Calculated properties

When a Ga atom (bonded to 5 O at 1.85 to 2.06 Å) (the higher in coupling of 2 such) in amorphous In-Ga-O with In:Ga = 1:2 (undefected host, quenched structure no. 5) is calculated with HSE06 on r²SCAN geometries (remark: such values missed their lab check; a learned potential made the glass), the gallium-71 quadrupolar coupling C_Q is 11.7 MHz.

When a Ga atom (bonded to 5 O at 1.84 to 2.11 Å) in Ga<sub>2</sub>O<sub>3</sub> in the amorphous state (undefected host, quenched structure no. 7) is calculated with r2SCAN meta-GGA (remark: such values missed their lab check; a learned potential made the glass), the gallium-71 quadrupolar coupling C_Q is -28.7 MHz and the electric field gradient asymmetry parameter is 0.53.

We ran LAK on r²SCAN geometries on a Ga atom (bonded to 4 O and 1 H; to 4 O without the defect; 1.71 Å from the defect) at interstitial H (charge -1; as H on metal; nearest metals Ga at 1.6 Å, Ga at 1.7 Å, Ga at 2.8 Å, Ga at 3.0 Å and Ga at 3.1 Å) in amorphous Ga-Zn-O with Ga:Zn = 5:1 (remark: such values missed their lab check; a learned potential made the glass; usually not the lowest form at this charge) and found that its gallium-71 quadrupolar coupling C_Q is 17.8 MHz.